Computed values

Calculations on the point defect Cu(Ga) in GaP (charge 0, spin 1, about C3v symmetry, nucleus: P with 4 Ga at 2.36 to 2.38 Å, 5.92 Å from the atom with the most spin, mean of 6 alike) with DD-PBE0 on HSE06 geometries (remark: sensitive to the k-mesh; the isotropic part lacks core polarization) yield an isotropic ³¹P hyperfine coupling a of 9.67 MHz and an axial ³¹P hyperfine coupling b (A∥ = a + 2b) of 7.80 MHz.